formula, space group, case, functional, remark, defect formation energy [eV]
Sc₂YInO₆, R3, "neutral Sc self-interstitial (Scᵢ), 40-atom supercell, elemental reference states", DFT-PBEsol, -, 1.26
HfTaNbC₃, P3m1, "neutral H interstitial defect (Hᵢ), 24-atom supercell, elemental reference states", WC, doubtful: it includes the strain energy of another functional's geometry, 1.37
Ge₅As₃, Pm-3m, "neutral Ge vacancy (V(Ge)) (next to 6 Ge), 32-site supercell, μ_Ge at the Ge-rich limit", DFT-PBEsol, doubtful: it includes the strain energy of another functional's geometry, 0.85
GeSb₂Se₂Te₂, R3m, "neutral Sb vacancy (V(Sb)) (next to 6 Se), 28-atom supercell, elemental reference states", optB88-vdW, doubtful: it includes the strain energy of another functional's geometry, 0.90
CdHgTe2, Cm, "neutral Te vacancy (site 5 of 6), 36-atom cell, from the pure elements", DFT-PBE, doubtful: it includes the strain energy of another functional's geometry, 1.14
TaNb₂VC₃, R3m, "neutral Ta vacancy (Vac(Ta)), 28-atom supercell, elemental reference states", DFT (r2SCAN), -, 5.09
W₂Mo₃S₃Se₇, Cm, "neutral W vacancy (V(W)) (next to 3 S and 3 Se), 30-atom supercell, elemental reference states", rVV10, doubtful: it relaxed to a cell whose proportions differ from the given one's by over 8%, 4.90
LaAgO₂, P6₃/mmc, "neutral Ag vacancy (V(Ag)), 32-atom supercell, elemental reference states", DFT-PBE, -, 1.74